Simulation summary

Q: What does r2SCAN+SOC give for the (11-20) surface plane of MoW2Ta3 [#156] (film 6.8 angstroms in thickness)?
A: The computed energy gap is 0.00 eV.